DFT results

According to HSE06, Ti on Hf's site in HfO2 in Pca21 (net spin 0 μB at charge 0 and 1 μB at charge -1) (remark: such barriers missed their lab check, and real ones can be far lower) has a classical thermal barrier for electron capture from the 1D configuration-coordinate model, starting charge state 0 of 0.37 eV, a Marcus barrier for electron capture in charge state 0 of 0.37 eV, a classical hole trapping barrier from configuration-coordinate potential energy curves, defect charge -1 before capture of 2.19 eV and an activation barrier for capture of a hole at charge -1, Marcus model of 1.59 eV.
At the r²SCAN level, the point defect Mo_Ga in wurtzite GaN in P63mc (net spin 1 μB at charge +2 and 2 μB at charge +1) (remark: such barriers missed their lab check, and real ones can be far lower) shows a classical thermal barrier for electron capture from the 1D configuration-coordinate model, starting charge state +2 of 0.44 eV, a Marcus barrier for electron capture in charge state +2 of 0.42 eV, a classical hole trapping barrier from configuration-coordinate potential energy curves, defect charge +1 before capture of 0.03 eV and an activation barrier for capture of a hole at charge +1, Marcus model of 0.03 eV.
According to r²SCAN, the point defect Be_Si in 4H-SiC (on the hexagonal site of Si, net spin 1 μB at charge -1 and 0 μB at charge -2) (remark: such barriers missed their lab check, and real ones can be far lower) has a classical thermal barrier for electron capture from the 1D configuration-coordinate model, starting charge state -1 of 0.47 eV.
According to HISS, the point defect As_Si in beta-Si3N4 in P63/m (net spin 1 μB at charge -2 and 0 μB at charge -3) (remark: it has rearranged away from the named sites; one charge is never the lowest (negative U); such barriers missed their lab check, and real ones can be far lower) has a classical thermal barrier for electron capture from the 1D configuration-coordinate model, starting charge state -2 of 0.00 eV and a Marcus barrier for electron capture in charge state -2 of 0.00 eV.
According to HSE06, the point defect Cu_i in quartz (SiO2) in P3221 (net spin 1 μB at charge 0 and 0 μB at charge -1, in a metastable form at charge 0) (remark: one charge is never the lowest (negative U); such barriers missed their lab check, and real ones can be far lower) has a classical thermal barrier for electron capture from the 1D configuration-coordinate model, starting charge state 0 of 2.32 eV, a Marcus barrier for electron capture in charge state 0 of 1.73 eV and an activation barrier for capture of a hole at charge -1, Marcus model of 1.53 eV.
According to HISS, Li on Zn's site next to a vacancy of In in InGaZnO4 in P2/m (with its cations ordered, on the In site with 6 O neighbours at a mean 2.19 Å, net spin 1 μB at charge -1 and 2 μB at charge -2, in a metastable form at charge -1) (remark: may be a broken-symmetry spin state; one charge is never the lowest (negative U); the carrier changes its orbital on the way; from an extrapolated curve; such barriers missed their lab check, and real ones can be far lower) has a classical hole trapping barrier from configuration-coordinate potential energy curves, defect charge -2 before capture of 0.01 eV.
According to HISS, the point defect Mo_In in bixbyite In2O3 in Ia-3 (on the In site with 6 O neighbours at a mean 2.19 Å, net spin 1 μB at charge +2 and 2 μB at charge +1, in a metastable form at charge +2) (remark: from an extrapolated curve; such barriers missed their lab check, and real ones can be far lower) has a classical thermal barrier for electron capture from the 1D configuration-coordinate model, starting charge state +2 of 0.00 eV.
At the r²SCAN level, V_Si-S_Si in c-Si (net spin 0 μB at charge 0 and 1 μB at charge -1) (remark: the spin is unsure; the carrier changes its orbital on the way; one charge would lose its carrier to a band; such barriers missed their lab check, and real ones can be far lower) shows a classical thermal barrier for electron capture from the 1D configuration-coordinate model, starting charge state 0 of 0.06 eV and a Marcus barrier for electron capture in charge state 0 of 0.05 eV.
At the HISS level, the point defect N_i in β-Ga2O3 in C2/m (net spin 1 μB at charge 0 and 0 μB at charge -1, in a metastable form at charge 0) (remark: the carrier changes its orbital on the way; such barriers missed their lab check, and real ones can be far lower) shows a classical thermal barrier for electron capture from the 1D configuration-coordinate model, starting charge state 0 of 0.01 eV and a Marcus barrier for electron capture in charge state 0 of 0.03 eV.
At the r²SCAN level, the point defect W_Zr in baddeleyite (ZrO2) (net spin 1 μB at charge +1 and 2 μB at charge 0) (remark: the host also self-traps holes; from an extrapolated curve; such barriers missed their lab check, and real ones can be far lower) shows a classical hole trapping barrier from configuration-coordinate potential energy curves, defect charge 0 before capture of 1.43 eV.
At the HISS level, interstitial H in diamond-cubic Ge in Fd-3m (net spin 0 μB at charge +1 and 1 μB at charge 0) (remark: one charge is never the lowest (negative U); from an extrapolated curve; such barriers missed their lab check, and real ones can be far lower) shows a classical thermal barrier for electron capture from the 1D configuration-coordinate model, starting charge state +1 of 0.09 eV.